DFT results

r2SCAN predicts that tetragonal Ga1 Rh6 Ti1 (space group P4/mmm) has a real part of the dielectric constant at a wavelength of 633 nm of -6.9 and an imaginary part of the dielectric constant at a wavelength of 633 nm of 39.

r2SCAN predicts that orthorhombic Ca2 Cu1 Ga1 Ni1 (space group Imm2) has a real part of the dielectric constant at a wavelength of 633 nm of -4.4 and an imaginary part of the dielectric constant at a wavelength of 633 nm of 13.

r2SCAN predicts that orthorhombic Nb1 Pd5 Pt6 (space group Immm) has a real part of the dielectric constant at a wavelength of 633 nm of -14 and an imaginary part of the dielectric constant at a wavelength of 633 nm of 31.

r2SCAN+rVV10 gives monoclinic In1 P1 Sr3 (space group C2/m) a real part of the dielectric constant at a wavelength of 633 nm of 4.9 and an imaginary part of the dielectric constant at a wavelength of 633 nm of 13.

r2SCAN gives tetragonal Au1 Ca2 Ga3 Pt4 (space group P-4m2) a real part of the dielectric constant at a wavelength of 633 nm of -6.9 and an imaginary part of the dielectric constant at a wavelength of 633 nm of 16.

r2SCAN gives tetragonal Al5 La1 Sc4 (space group P4/mmm) a real part of the dielectric constant at a wavelength of 633 nm of -2.5 and an imaginary part of the dielectric constant at a wavelength of 633 nm of 27.

r2SCAN predicts that orthorhombic Ir1 Si1 Tb1 (space group Pnma) has a real part of the dielectric constant at a wavelength of 633 nm of 5.7 and an imaginary part of the dielectric constant at a wavelength of 633 nm of 13.

r2SCAN gives trigonal As2 Ca1 Ni2 Sr1 (space group P-3m1) a real part of the dielectric constant at a wavelength of 633 nm of -0.08 and an imaginary part of the dielectric constant at a wavelength of 633 nm of 4.9.

r2SCAN gives monoclinic Mo2 V1 W2 (space group C2/m) a real part of the dielectric constant at a wavelength of 633 nm of -0.28 and an imaginary part of the dielectric constant at a wavelength of 633 nm of 26.

r2SCAN predicts that orthorhombic Al9 Pt2 Y3 (space group Immm) has a real part of the dielectric constant at a wavelength of 633 nm of 1.9 and an imaginary part of the dielectric constant at a wavelength of 633 nm of 24.

r2SCAN gives monoclinic Ag8 Al2 Mg1 (space group C2/m) a real part of the dielectric constant at a wavelength of 633 nm of -14 and an imaginary part of the dielectric constant at a wavelength of 633 nm of 9.2.

r2SCAN gives EuYbSn (space group P63/mmc) a real part of the dielectric constant at a wavelength of 633 nm of 6.2 and an imaginary part of the dielectric constant at a wavelength of 633 nm of 18.

r2SCAN predicts that monoclinic Ag7 Mg2 Sn2 (space group C2/m) has a real part of the dielectric constant at a wavelength of 633 nm of -13 and an imaginary part of the dielectric constant at a wavelength of 633 nm of 20.

r2SCAN gives tetragonal C1 Se4 Y5 (space group I4/m) a real part of the dielectric constant at a wavelength of 633 nm of 1.1 and an imaginary part of the dielectric constant at a wavelength of 633 nm of 2.5.

r2SCAN gives tetragonal Fe5 Ir1 (space group P4/mmm) a real part of the dielectric constant at a wavelength of 633 nm of 0.95 and an imaginary part of the dielectric constant at a wavelength of 633 nm of 20.

r2SCAN+rVV10 predicts that LaFeP (space group P4/nmm) has a real part of the dielectric constant at a wavelength of 633 nm of -0.11 and an imaginary part of the dielectric constant at a wavelength of 633 nm of 16.

r2SCAN predicts that hexagonal Cu3 Ni1 (space group P-6m2) has a real part of the dielectric constant at a wavelength of 633 nm of -12 and an imaginary part of the dielectric constant at a wavelength of 633 nm of 17.

r2SCAN gives orthorhombic Ca4 Ge1 In3 (space group Pmm2) a real part of the dielectric constant at a wavelength of 633 nm of 1.3 and an imaginary part of the dielectric constant at a wavelength of 633 nm of 19.

r2SCAN gives Ru2AuGa3 (space group P4/mmm) a real part of the dielectric constant at a wavelength of 633 nm of 2.0 and an imaginary part of the dielectric constant at a wavelength of 633 nm of 17.

r2SCAN predicts that tetragonal Ag3 Al4 Au1 La2 (space group P-4m2) has a real part of the dielectric constant at a wavelength of 633 nm of -3.2 and an imaginary part of the dielectric constant at a wavelength of 633 nm of 16.

r2SCAN gives tetragonal Au1 Co1 Mg2 N1 (space group P4/mmm) a real part of the dielectric constant at a wavelength of 633 nm of -5.3 and an imaginary part of the dielectric constant at a wavelength of 633 nm of 20.

r2SCAN gives Rh2ZrAl (space group Fm-3m) a real part of the dielectric constant at a wavelength of 633 nm of 2.8 and an imaginary part of the dielectric constant at a wavelength of 633 nm of 15.

r2SCAN gives hexagonal Al3 Pd1 Si2 Y3 (space group P-62m) a real part of the dielectric constant at a wavelength of 633 nm of 9.0 and an imaginary part of the dielectric constant at a wavelength of 633 nm of 23.

r2SCAN predicts that tetragonal Ca5 Ni2 Sb1 (space group I4/mcm) has a real part of the dielectric constant at a wavelength of 633 nm of 1.2 and an imaginary part of the dielectric constant at a wavelength of 633 nm of 12.

r2SCAN gives tetragonal Cu2 Mn1 Ni1 (space group I4/mmm) a real part of the dielectric constant at a wavelength of 633 nm of -0.08 and an imaginary part of the dielectric constant at a wavelength of 633 nm of 22.

r2SCAN gives B2 PdCu a real part of the dielectric constant at a wavelength of 633 nm of -7.8 and an imaginary part of the dielectric constant at a wavelength of 633 nm of 20.

r2SCAN gives VMn2Co5 (space group I4/mmm) a real part of the dielectric constant at a wavelength of 633 nm of -1.2 and an imaginary part of the dielectric constant at a wavelength of 633 nm of 38.

r2SCAN predicts that tetragonal Ca1 Ga2 Y2 (space group P4/mbm) has a real part of the dielectric constant at a wavelength of 633 nm of -8.6 and an imaginary part of the dielectric constant at a wavelength of 633 nm of 16.

r2SCAN gives rhombohedral Cr3 Mo3 Si2 (space group R32) a real part of the dielectric constant at a wavelength of 633 nm of 4.3 and an imaginary part of the dielectric constant at a wavelength of 633 nm of 39.

r2SCAN predicts that orthorhombic C2 La1 Ru1 (space group Amm2) has a real part of the dielectric constant at a wavelength of 633 nm of 5.2 and an imaginary part of the dielectric constant at a wavelength of 633 nm of 16.

r2SCAN predicts that cubic Ga7 Pt3 (space group Im-3m) has a real part of the dielectric constant at a wavelength of 633 nm of -0.69 and an imaginary part of the dielectric constant at a wavelength of 633 nm of 23.

r2SCAN gives tetragonal Co1 Fe3 (space group P4/nmm) a real part of the dielectric constant at a wavelength of 633 nm of -2.3 and an imaginary part of the dielectric constant at a wavelength of 633 nm of 18.